First-principles data

* AlCaBr$_6$ [Fm$\bar{3}$m]: r2SCAN volume per atom 38.0 Å3/atom
* Sn$_3$In$_3$Au$_4$ [P2/c]: N12 mean density of states in a window of roughly ±0.4 eV centred on E$_F$ 0.403 states/eV per atom
* BeMg3SeTe3 [Amm2]: r2SCAN electron effective mass m* 0.29 m₀
* Sn$_3$Zn$_3$Se$_5$Te [C2/m]: LDA theoretical VBM–CBM gap 0.00 eV
* Sc$_4$P$_2$SbAsO$_{16}$ [Immm], +2.4% strain along the [010] axis, no transverse cell relaxation: r2SCAN average nearest-neighbor distance 1.817 Å, minimum first-shell distance around Sb 1.900 Å, maximum distance from Sb to its first-shell neighbors 2.054 Å
* CrRu2MgZn [Pmmn]: HSEsol volume per atom 13.7 Å3/atom
* FeCoNi2 [I4/mmm], +2.4% biaxial strain in the (001) plane, other dimensions held: PBEsol+DMFT maximum long-time d-shell magnetic moment in the paramagnetic phase 2.465 μ_B, largest instantaneous d-shell magnetic moment 2.719 μ_B
* AuCr$_3$ [Cmmm]: r2SCAN (remark: not the ground state; doubtful) calculated density 11.24 g/cm³, average nearest-neighbor distance 2.436 Å, lattice parameter along the a axis 2.980 Å, unit-cell edge length b 4.214 Å, lattice parameter c 8.305 Å, average distance from the Au site to its 14 nearest neighbors 2.831 Å
* PtPd$_2$ZrSi$_4$ [Pm], constrained to the ZrPd$_2$NiSi$_4$ lattice: r2SCAN theoretical VBM–CBM gap 0.00 eV
* Hf3ZrO8 [Cc]: SevenNet-0+D3(BJ) (machine-learned potential) E$_f$ -3.51 eV/atom
* CdTi$_4$SiC$_2$ [P$\bar{6}$m2]: HSE06 lowest optical phonon frequency at Γ (imaginary shown as negative) 79.97 cm^-1
* InAl$_2$Cu$_4$BS$_8$ [C2], (001)-plane biaxial strain: -1%: r2SCAN lattice parameter along the a axis 7.347 Å, unit-cell edge length b 10.24 Å, lattice parameter c 7.516 Å, calculated density 4.055 g/cm³, average nearest-neighbor distance 2.175 Å, minimum first-shell distance around Cu 2.258 Å
* Bi$_2$PrZn$_3$ [P$\bar{3}$m1], (0001)-plane biaxial strain: +1.2%: PBEsol volume per atom 22.8 Å3/atom
* MoTiSe$_2$Te$_2$ [P3m1], (0001)-plane biaxial strain: +2.4%: vdW-DF-cx (remark: doubtful: the average over energy may be far from the value at the Fermi level itself, and can even change the other way) mean density of states in a window of roughly ±0.2 eV centred on E$_F$ 0.354 states/eV per atom
* Al$_3$Ga$_2$B$_3$N$_8$ [P$\bar{6}$m2]: MACE-MPA-0+D3(BJ) (machine-learned potential) E$_f$ -0.28 eV/atom
* Sn$_2$Ag$_2$Sr [Pmmn]: HSE06 theoretical VBM–CBM gap 0.00 eV
* ZnZr$_4$Hf [P4/mmm], (100)-plane biaxial strain: -0.75%: r2SCAN theoretical VBM–CBM gap 0.00 eV
* Mg5Ni6Al [Immm]: AM05 (remark: doubtful: it includes the strain energy of another functional's geometry) E$_f$ -0.20 eV/atom
* SnGe$_5$S$_6$ [P2/m]: PET-OMat-S (machine-learned potential) Hill-averaged shear modulus G$_H$ 33.82 GPa, Young's modulus (Voigt–Reuss–Hill average) 85.64 GPa, VRH Poisson's ratio 0.266, polycrystalline longitudinal sound velocity 4.881 km/s, polycrystalline shear wave velocity 2.756 km/s, Debye temperature (elastic) 331.1 K
* CoYF$_6$ [R$\bar{3}$]: PET-OMat-S (machine-learned potential) lowest optical phonon frequency at Γ (imaginary shown as negative) 80.65 cm^-1
* GaIr$_2$W [P4/mmm]: r2SCAN mean density of states in a window of roughly ±0.2 eV centred on E$_F$ 0.323 states/eV per atom, Fermi velocity averaged over the Fermi surface 7.191 10⁵ m/s, Hill-averaged shear modulus G$_H$ 137.8 GPa, Young's modulus (Voigt–Reuss–Hill average) 357.1 GPa, elastic stiffness constant C$_{11}$ 570.9 GPa, elastic stiffness constant C$_{12}$ 137.0 GPa
* rock-salt CdTe [Fm-3m], +1.5% biaxial strain in the (111) plane: r2SCAN mean density of states in a window of roughly ±0.2 eV centred on E$_F$ 0.407 states/eV per atom, Fermi velocity averaged over the Fermi surface 4.963 10⁵ m/s, strain energy per atom 2.553 meV atom⁻¹, average in-plane stress (tensile positive) 1.153 GPa
* ScAuNiGa [P63mc]: PET-OMat-S (machine-learned potential) elastic stiffness constant C$_{44}$ 43.63 GPa, VRH Poisson's ratio 0.335, polycrystalline longitudinal sound velocity 4.343 km/s, polycrystalline shear wave velocity 2.162 km/s, Debye temperature (elastic) 282.8 K
* divanadium pentasulfide [P2$_1$/m], +1% strain along the [010] axis, no transverse cell relaxation: r2SCAN+D3(BJ) mean density of states in a window of roughly ±0.4 eV centred on E$_F$ 0.183 states/eV per atom
* In$_3$AgSb$_3$ [I4mm]: mBEEF (remark: doubtful: it includes the strain energy of another functional's geometry) E$_f$ 0.13 eV/atom
* dizirconium silicide [P6$_3$/mmc]: WC mean density of states in a window of roughly ±0.2 eV centred on E$_F$ 0.415 states/eV per atom
* praseodymium(III) bromide [Cmcm]: B1WC magnetic moment 0.50 Bohr magnetons per atom
* Mo$_3$NbSe$_7$Te [P3m1], (0001) plane strained biaxially by +2%, remaining dimensions unchanged: PBEsol+DMFT maximum long-time d-shell magnetic moment in the paramagnetic phase 0.259 μ_B, largest instantaneous d-shell magnetic moment 1.780 μ_B, quasiparticle mass renormalization 1.162
* C$_3$H$_6$MoN$_2$O$_6$ [P2$_1$/m]: DD-RSH-CAM theoretical E$_g$ (direct) 6.000 eV
* NbZr$_2$CrN$_4$ [I$\bar{4}$m2], spin-unpolarized: r2SCAN mean density of states in a window of roughly ±0.4 eV centred on E$_F$ 0.634 states/eV per atom
* BaSr$_5$ [P4/mmm]: PBEsol mean density of states in a window of roughly ±0.2 eV centred on E$_F$ 1.169 states/eV per atom, Hill-averaged shear modulus G$_H$ 6.81 GPa, Young's modulus (Voigt–Reuss–Hill average) 17.19 GPa, elastic stiffness constant C$_{11}$ 14.80 GPa, elastic stiffness constant C$_{12}$ 10.54 GPa, elastic stiffness constant C$_{13}$ 10.79 GPa
* monoclinic AlGaIn4As6 [Cm, monoclinic]: TPSS (remark: doubtful: the gap is so narrow that the bands may be crossed or inverted) theoretical VBM–CBM gap 0.02 eV